Within HSE06 on r²SCAN geometries, an O atom (bonded to 3 Ga; 2.47 Å from the defect) at an O vacancy holding two H (charge +2; as one H on metal and a hydroxyl; the missing O was bonded to 3 Ga; nearest metals Ga at 1.9 Å, Ga at 2.3 Å, Ga at 2.5 Å, Ga at 2.7 Å and Ga at 2.9 Å) in amorphous Ga2O3 (remark: such values missed their lab check; a learned potential made the glass) is found to have a quadrupole coupling C_Q of ¹⁷O of 5.03 MHz. Within r²SCAN, an O atom (bonded to 2 In and 2 Ga; 2.46 Å from the defect) at an O vacancy holding one H (charge -1; as H on metal; the missing O was bonded to 1 In and 2 Ga; nearest metals Ga at 1.6 Å, In at 1.7 Å, Ga at 2.1 Å, Ga at 3.2 Å and Ga at 3.8 Å) in a-InGaO (In:Ga = 1:2) (remark: such values missed their lab check; a learned potential made the glass; metals trap two of the electrons, and in HSE06 such forms are almost never as stable as charge +1) is found to have a quadrupole coupling C_Q of ¹⁷O of -2.66 MHz and a field-gradient asymmetry η of 0.61.